Simulation summary

PBE0-D3(BJ) on r2SCAN+rVV10 geometries run on amorphous LaAlO3, reaction La-O + NH3 → La-NH2 + H-O of one molecule with one La-O bond, at one 2.37 Å bond picked for a low product, with the attacked La bonded to 6 O, and the leaving O to 4 La at angles of 96°, 115° and 138° to the bond (remark: a learned potential made the glass) finished: theoretical E_g (Γ point, unreacted cell without the molecule) = 6.04 eV, theoretical zone-center band gap of the supercell with the intact molecule next to the reaction site = 6.07 eV
PBE0-D3(BJ) on r2SCAN+rVV10 geometries run on a-Si2N2O, reaction Si-N + H2 → Si-H + H-N of one molecule with one Si-N bond, local geometry of one site picked for low-energy transition and final states: 1.88 Å bond from the attacked Si (4 N ligands) to the leaving N (bound to 3 Si, angles to the bond 89° and 156°) (remark: a learned potential made the glass) finished: theoretical E_g (Γ point, unreacted cell without the molecule) = 5.38 eV, theoretical zone-center band gap of the supercell with the intact molecule next to the reaction site = 5.51 eV, theoretical gamma-point energy gap of the simulation cell at the TS geometry = 5.69 eV, theoretical supercell band gap at Γ in the product state = 5.69 eV
r2SCAN+rVV10 run on hydrogenated amorphous silicon carbonitride (SiCN:H) with 39% H (modelled as Si36N22C28H54), reaction Si-N + HCl → Si-Cl + H-N of one molecule with one Si-N bond, at one 1.77 Å bond picked for a low transition state, with the attacked Si bonded to 2 N and 2 C, and the leaving N to 1 H and 2 Si at angles of 116° and 118° to the bond (remark: the glass is a bond-switching model; the molecule falls apart with no barrier; the attacked bond doesn't fully break) finished: theoretical supercell band gap at Γ in the product state = 4.00 eV
PBE0-D3(BJ) on r2SCAN+rVV10 geometries run on a-GeO2, reaction Ge-O + HF → Ge-F + H-O of one molecule with one Ge-O bond, one representative site, d(Ge–O) = 1.75 Å, ∠Ge–O–Ge = 132°, attacked Ge bound to 4 O, leaving O to 2 Ge (remark: a learned potential made the glass; the attacked bond doesn't fully break) finished: theoretical gamma-point energy gap of the simulation cell at the TS geometry = 5.69 eV, theoretical supercell band gap at Γ in the product state = 5.71 eV
r2SCAN+rVV10 run on borosilicate glass (Si30B8O72 model, Si:B = 15:4), reaction Si-O + HF → Si-F + H-O of one molecule with one Si-O bond, single 1.63 Å bond picked for low TS energy, attacked Si 4-fold coordinated by O, leaving O 2-fold coordinated by Si, bond angle at that O 133° (remark: the glass is a bond-switching model) finished: theoretical E_g (Γ point, unreacted cell without the molecule) = 6.21 eV, theoretical zone-center band gap of the supercell with the intact molecule next to the reaction site = 6.22 eV, theoretical gamma-point energy gap of the simulation cell at the TS geometry = 6.18 eV, theoretical supercell band gap at Γ in the product state = 6.08 eV
PBE0-D3(BJ) on r2SCAN+rVV10 geometries run on amorphous SiO2 with one OH group to six Si (modelled as Si36O75H6), reaction Si-OH + HF → Si-F + H2O of one molecule with one Si-OH bond, at one 1.61 Å bond picked as typical, with the attacked Si bonded to 4 O, and the leaving O to 1 H and 1 Si at an angle of 127° to the bond (remark: the glass is a bond-switching model) finished: theoretical E_g (Γ point, unreacted cell without the molecule) = 8.20 eV, theoretical zone-center band gap of the supercell with the intact molecule next to the reaction site = 8.17 eV, theoretical supercell band gap at Γ in the product state = 8.18 eV
PBE0-D3(BJ) on r2SCAN+rVV10 geometries run on amorphous Al2O3, reaction Al-O + HCl → Al-Cl + H-O of one molecule with one Al-O bond, at one 1.77 Å bond picked for a low transition state, with the attacked Al bonded to 4 O, and the leaving O to 3 Al at angles of 91° and 138° to the bond (remark: a learned potential made the glass) finished: theoretical E_g (Γ point, unreacted cell without the molecule) = 6.23 eV, theoretical zone-center band gap of the supercell with the intact molecule next to the reaction site = 6.29 eV
PBE0-D3(BJ) on r2SCAN+rVV10 geometries run on non-crystalline SiOₓ of composition x = 1.5 (Si44O66 cell), reaction Si-Si + HF → Si-F + H-Si of one molecule with one Si-Si bond, selected typical bond: 2.33 Å, target Si coordination: 1 O and 3 Si, leaving Si coordination: 3 O and 1 Si, angles to the bond at the leaving atom: 105°, 110°, 115° (remark: the glass is a bond-switching model) finished: theoretical E_g (Γ point, unreacted cell without the molecule) = 4.58 eV, theoretical zone-center band gap of the supercell with the intact molecule next to the reaction site = 4.64 eV, theoretical gamma-point energy gap of the simulation cell at the TS geometry = 4.60 eV, theoretical supercell band gap at Γ in the product state = 4.52 eV